With r²SCAN+rVV10, we obtain for Ba4BiSbO [Cmcm, orthorhombic] an average Bader charge of Ba of 1.31 e, an average Bader charge of Bi of -1.86 e, an average Bader charge of Sb of -1.91 e and an average Bader charge of O of -1.48 e. With r²SCAN+rVV10, we obtain for Rb3CeSc2S6 [C2/m, monoclinic] a hull distance of 22 meV per atom, an atomization energy per atom of 4.85 eV atom⁻¹ and a theoretical density of 3.63 g cm⁻³. Calculations on C4H8N10O4 [P2_1/c, monoclinic] with r²SCAN+rVV10 shifted to the HSE06 gap yield an energy at which direct absorption first reaches 1 per micrometre of 5.37 eV, a calculated optical absorption onset relative to Eg of 0.23 eV, an energy at which direct absorption first reaches 10 per micrometre of 5.91 eV, an optical absorption coefficient for vertical transitions at a wavelength of 589 nm of 0.00 per μm and a η_max of an ideal 0.5 μm thick solar cell (direct transitions only) of 0.0 %. With r²SCAN+rVV10, we obtain for Rh2VTe6 [C2/m, monoclinic] an E_f of -0.41 eV atom⁻¹. With r²SCAN, we obtain for AgNpO4 [P2_1/c, monoclinic] a ΔE to next CB of 0.00 eV, a hole eff. mass of 3.0 m0, a hole density-of-states effective mass of 6.6 m0, a VB effective density of states at room temperature of 4.2e+20 per cm³ and an energy separation between the two highest valence bands of 0.13 eV. Calculations on MgFeP [P4/nmm] with r²SCAN yield a rigidity modulus of 67.5 GPa, an elastic modulus of 167 GPa, a ν of 0.24, a theoretical density of 4.16 g cm⁻³, a bulk modulus of 105 GPa and a universal anisotropy index A^U of 0.06. Calculations on Cd5ZnBr12 [C2/m, monoclinic] with r²SCAN+rVV10 shifted to the HSE06 gap yield a long-wavelength limit of the optical refractive index n∞ of 2.00, a high-frequency dielectric constant of 4.02, a real part of the complex refractive index at 589 nm of 2.06, an optical anisotropy Δn in the long-wavelength limit of 0.034, an optical anisotropy Δn (589 nm) of 0.036 and a V-number of 26. Calculations on YNi2Sn2 [P4/nmm, tetragonal] with r²SCAN yield an optical reflectivity R at 450 nm of 39 %, an optical reflectivity R at 550 nm of 43 %, an optical reflectivity R at 633 nm of 45 % and an optical reflectivity R at 650 nm of 48 %. Calculations on Ti2TaMn2 [Cmcm, orthorhombic] with r²SCAN yield a μ_Ta of -0.09 μ_B. With r²SCAN, we obtain for Ti4CuZnN2 [P-6m2, hexagonal] an EFG tensor eigenvalue Vzz for Cu of -7.44 ×10²¹ V/m², a Cu quadrupolar asymmetry parameter ηQ of 0.00, a Cu quadrupolar coupling magnitude of 39.6 MHz, a highest nuclear quadrupole resonance frequency of copper of 19.8 MHz, an EFG tensor eigenvalue Vzz for Zn of -9.83 ×10²¹ V/m² and a Zn quadrupolar asymmetry parameter ηQ of 0.00. Calculations on C19H17NS [P-1, triclinic] with r²SCAN+rVV10 yield a volume per atom of 9.2 Å3/atom. With r²SCAN, we obtain for CsRb2KAu4 [R-3m] a calculated lowest direct bandgap including spin-orbit interaction of 1.34 eV.